- Al2In2AsBi3 (space group Pmm2): r2SCAN mean distance from In to its 4 nearest neighbours 2.838 Å
- ordered Al0.25In0.75P0.25As0.25Sb0.5 (space group Cm): r2SCAN mean distance from In to its 4 nearest neighbours 2.721 Å, mean distance from Al to its 4 nearest neighbours 2.564 Å